Computed values

gaseous P(OH), name: hydroxophosphorus by binary-encounter-Bethe (BEB) theory on G0W0 levels//ωB97X-D3(BJ) (remark: not checked against measurements) → electron-impact ionization rate constant (Maxwellian EEDF, Te = 2 eV) 2.9e-16 m³/s, electron-impact ionization rate constant (Maxwellian EEDF, Te = 3 eV) 1.8e-15 m³/s, electron-impact ionization rate constant (Maxwellian EEDF, Te = 5 eV) 9.8e-15 m³/s, electron-impact ionization rate constant (Maxwellian EEDF, Te = 10 eV) 4.4e-14 m³/s
gaseous ZrCl4(NCMe), name: (acetonitrile)tetrachlorozirconium by binary-encounter-Bethe (BEB) theory on G0W0 levels//ωB97X-D3(BJ) (remark: not checked against measurements) → electron-impact ionization rate constant (Maxwellian EEDF, Te = 2 eV) 5e-16 m³/s, electron-impact ionization rate constant (Maxwellian EEDF, Te = 3 eV) 4.8e-15 m³/s, electron-impact ionization rate constant (Maxwellian EEDF, Te = 5 eV) 3.3e-14 m³/s, electron-impact ionization rate constant (Maxwellian EEDF, Te = 10 eV) 1.8e-13 m³/s
gaseous NF3, name: nitrogen trifluoride by binary-encounter-Bethe (BEB) theory on G0W0 levels//ωB97X-D3(BJ) (remark: not checked against measurements) → electron-impact ionization rate constant (Maxwellian EEDF, Te = 2 eV) 1e-17 m³/s, electron-impact ionization rate constant (Maxwellian EEDF, Te = 3 eV) 1.8e-16 m³/s, electron-impact ionization rate constant (Maxwellian EEDF, Te = 5 eV) 2.2e-15 m³/s, electron-impact ionization rate constant (Maxwellian EEDF, Te = 10 eV) 1.9e-14 m³/s
gaseous GeClBr3, name: tribromochlorogermane by binary-encounter-Bethe (BEB) theory on G0W0 levels//ωB97X-D3(BJ) (remark: not checked against measurements) → electron-impact ionization rate constant (Maxwellian EEDF, Te = 2 eV) 4.4e-16 m³/s, electron-impact ionization rate constant (Maxwellian EEDF, Te = 3 eV) 4.1e-15 m³/s, electron-impact ionization rate constant (Maxwellian EEDF, Te = 5 eV) 2.8e-14 m³/s, electron-impact ionization rate constant (Maxwellian EEDF, Te = 10 eV) 1.4e-13 m³/s